{"formula": "K2Li2ZrSe4", "sg": "#12", "xc": "PET-OMat-S (machine-learned potential)", "compression modulus [GPa]": 30}
{"formula": "Ag3ZrF7", "sg": "#8", "xc": "DFT-PBEsol", "minimum optical phonon frequency ω_min at the Γ point (imaginary modes negative) [cm^-1]": 32.98, "mean clamped-ion dielectric constant": 3.284, "direction-averaged n(0)": 1.812}
{"formula": "Ti4InAl", "sg": "P-6m2", "xc": "MACE-MPA-0 (machine-learned potential)", "remark": "without LO-TO splitting", "highest-frequency Γ mode without LO–TO splitting [cm^-1]": 314}
{"formula": "Sr2K3TlO4", "sg": "#8", "xc": "HLE16", "remark": "doubtful", "conduction-band effective mass [m_e]": 1.62}
{"formula": "HfNiCuAl", "sg": "#44", "xc": "MACE-MPA-0 (machine-learned potential)", "highest Γ-point phonon frequency of the simulation cell [cm^-1]": 282.5}
{"formula": "Ge2SSe3", "sg": "#31", "xc": "rVV10", "DOS near EF (about ±0.4 eV) [states/eV per atom]": 0.433}
{"formula": "KHBr2", "sg": "#166", "xc": "r2SCAN+D3(BJ)", "ΔHf [eV atom⁻¹]": -1.25}
{"formula": "YNbN2", "sg": "#166", "xc": "DFT-HSE06", "calculated energy band gap [eV]": 0.00}
{"formula": "BaPt2Zn2", "sg": "#139", "xc": "DFT-PBEsol", "remark": "without LO-TO splitting", "highest-frequency Γ mode without LO–TO splitting [cm^-1]": 173}
{"formula": "NbCu3", "sg": "#194", "xc": "PET-OMat-S (machine-learned potential)", "remark": "without LO-TO splitting", "highest-frequency Γ mode without LO–TO splitting [cm^-1]": 239}
{"formula": "VCu2", "sg": "#71", "xc": "PET-OMat-S (machine-learned potential)", "minimum optical phonon frequency ω_min at the Γ point (imaginary modes negative) [cm^-1]": 140.9}
{"formula": "Ti2Ag4Ni2B", "sg": "#139", "xc": "DFT-PBEsol", "total magnetic moment per atom [μB per atom]": 0.37}